Simulation summary

According to MACE-MPA-0 (machine-learned potential), In2CrTeO8 (space group Cmmm, No. 65) (remark: without LO-TO splitting) has a highest phonon wavenumber at q = 0 (without LO–TO splitting) of 702 cm-1.
According to PBEsol, VMn2As (space group Fm-3m, No. 225) (remark: without LO-TO splitting) has a highest phonon wavenumber at q = 0 (without LO–TO splitting) of 321 cm-1.
At the PBEsol level, Au2Sn3 (space group R-3c, No. 167) (remark: without LO-TO splitting) shows a highest phonon wavenumber at q = 0 (without LO–TO splitting) of 173 cm-1.
At the EAM (force field) level, NiCu4Al2 (space group R3m, No. 160) (remark: without LO-TO splitting) shows a highest phonon wavenumber at q = 0 (without LO–TO splitting) of 278 cm-1.
At the r2SCAN level, RuNiCu2 (space group R3m) (remark: without LO-TO splitting) shows a highest phonon wavenumber at q = 0 (without LO–TO splitting) of 279 cm-1.
At the WC level, Cs2HOCl (space group P21/m, No. 11) (remark: without LO-TO splitting) shows a highest phonon wavenumber at q = 0 (without LO–TO splitting) of 3544 cm-1.
At the PBEsol level, chalcopyrite MgSnSb2 (remark: without LO-TO splitting) shows a highest phonon wavenumber at q = 0 (without LO–TO splitting) of 251 cm-1.
According to PET-OMat-S (machine-learned potential), AgCuIn2S4 (space group I-42m) (remark: without LO-TO splitting) has a highest phonon wavenumber at q = 0 (without LO–TO splitting) of 305 cm-1.
According to MACE-MPA-0 (machine-learned potential), Na2Cu2CrTe4 (space group C2/m, No. 12) (remark: without LO-TO splitting) has a highest phonon wavenumber at q = 0 (without LO–TO splitting) of 188 cm-1.
According to r2SCAN, RuNi3Cu2 (space group P3m1, No. 156) (remark: doubtful; without LO-TO splitting) has a highest phonon wavenumber at q = 0 (without LO–TO splitting) of 281 cm-1.
According to r2SCAN, In5Sn6 (space group C2/m, No. 12) (remark: without LO-TO splitting) has a highest phonon wavenumber at q = 0 (without LO–TO splitting) of 141 cm-1.
At the PET-MAD-S 1.6 (machine-learned potential) level, ScNb2B6 (space group P6/mmm, No. 191) (remark: without LO-TO splitting) shows a highest phonon wavenumber at q = 0 (without LO–TO splitting) of 764 cm-1.